Computed values

Formula & System & Method & Remark & Binding energy of the Pd 3d5/2 photoemission line (zero at the Fermi level, calibrated using one measured line) [eV] & ΔE$_{B}$(Pd 3d5/2) relative to the substrate line [eV] \\
\hline
bare Pd(111) & surface Pd atom (bonded to 9 Pd, and to F of the adsorbate; level with the adsorbate-free surface's top heavy atom; one of 6 alike) beside reacted XeF2 (split into Xe (on Pd) and 2 × F (on Pd)), coverage 0.95 per nm² & PBEsol ΔSCF on r2SCAN+rVV10 geometries & its lab check passed, but had no case like this; other products may be lower & 334.80 & -0.29 \\